Q: What does r2SCAN+SOC give for tin on the aluminum site (Sn_Al) (5-fold site) in intermetallic BaZnAl3 (I4mm) (1/15 substitution) (remark: doubtful: it includes the strain energy of another functional's geometry)?
A: The substitutional energy is -0.45 eV.

Q: What does rev-vdW-DF2 give for Si substituting for Ge (5-fold site) in LaRuGe3 (I4mm) (1 in 15) (remark: doubtful: it includes the strain energy of another functional's geometry)?
A: The substitutional energy is -0.02 eV.

Q: What does GGA-PBEsol give for La substituting for Sc (site 1 of 2) in Sc3Te4 (Cmmm) (1 in 12)?
A: The substitutional energy is -0.16 eV.

Q: What does r2SCAN+SOC give for arsenic on the tellurium site (As_Te) (site 1 of 3) in Hg6SeTe5 (P2) (1/10 substitution) (remark: doubtful: it includes the strain energy of another functional's geometry)?
A: The substitutional energy is 1.02 eV.

Q: What does optB88-vdW give for germanium on the gallium site (Ge_Ga) in defect stannite ZnGa2Se4 (1/10 substitution) (remark: doubtful: it includes the strain energy of another functional's geometry)?
A: The substitutional energy is 1.58 eV.

Task: estimate the HSE06 hybrid DFT result for niobium on the calcium site (Nb_Ca) in cubic CaSiO3 perovskite (Pm-3m) (1/8 substitution) (remark: doubtful: it includes the strain energy of another functional's geometry).
Answer: substitutional energy 7.22 eV

Task: estimate the N12 result for Sn substituting for Zn in Ni9ZnSb2 (P4/mmm) (1 in 4) (remark: doubtful: it includes the strain energy of another functional's geometry).
Answer: substitutional energy -0.72 eV

Task: estimate the r2SCAN meta-GGA result for indium on the silver site (In_Ag) in intermetallic Mo5Ag2 (I4/mmm) (1/10 substitution).
Answer: substitutional energy -0.98 eV

Q: What does r2SCAN+rVV10 give for nickel on the nitrogen site (Ni_N) in CN (Pnnm) (1/24 substitution)?
A: The substitutional energy is 4.18 eV.

Q: What does GGA-PBEsol give for antimony on the selenium site (Sb_Se) in Cd4AsSe2I (I-42m) (1/8 substitution)?
A: The substitutional energy is 1.94 eV.

Task: estimate the GGA-PBEsol result for Fe substituting for In (next to 4 As) in In6As5Sb (C2) (1 in 24).
Answer: substitutional energy 1.75 eV

Q: What does HSE06 hybrid DFT give for nitrogen on the carbon site (N_C) (site 2 of 3) in Zr4Ta2C5 (zirconium tantalum carbide) (C2/m) (1/15 substitution)?
A: The substitutional energy is -1.38 eV.

Task: estimate the GGA-PBEsol result for ytterbium on the silicon site (Yb_Si) (site 2 of 2) in moganite (SiO2) (1/12 substitution).
Answer: substitutional energy 3.57 eV

Task: estimate the HSE06 hybrid DFT result for silicon on the titanium site (Si_Ti) in ilmenite NiTiO3 (R-3) (1/8 substitution) (remark: not the ground state; doubtful: it includes the strain energy of another functional's geometry).
Answer: substitutional energy 1.93 eV

Q: What does r2SCAN meta-GGA give for bismuth on the silicon site (Bi_Si) (next to 4 Si and 4 Zr) in ZrSi2 (zirconium silicide) (C2/c) (1/20 substitution)?
A: The substitutional energy is 1.74 eV.

Task: estimate the r2SCAN meta-GGA result for zinc on the aluminum site (Zn_Al) in intermetallic Co3PtAl4 (P4/mmm) (1/16 substitution).
Answer: substitutional energy 0.97 eV